First-principles data

formula	symmetry	system	method	remark	result
Ru	Fm3̄m	sheared along [112̄] on (111) with all other stress components relaxed to a constant 2 GPa hydrostatic tension, stress and strain in excess of their hydrostatic values	r2SCAN	not checked against measurements; approximate; only a few wavevectors were tested	σ_true at first loss of stability (by phonon softening) 14.0 GPa; engineering shear strain at the onset of instability 9.6 %
Ni₂Al₃	P3̄m1	Ni2Al3-type (D5₁₃), [21̄1̄0] uniaxial-stress tension	r2SCAN	not checked against measurements; approximate; only a few wavevectors were tested	σ_true at first loss of stability (by phonon softening) 25.0 GPa; tensile ε_eng at instability onset 15.6 %
IrSi	Pnma	structure type MnP, b < a < c, shear plane (101), shear direction [010], all other σ_ij = 0	r2SCAN	not checked against measurements; approximate; only a few wavevectors were tested	elastic-instability-limited theoretical strength (true stress) 11.2 GPa; engineering shear strain at the onset of instability 16.8 %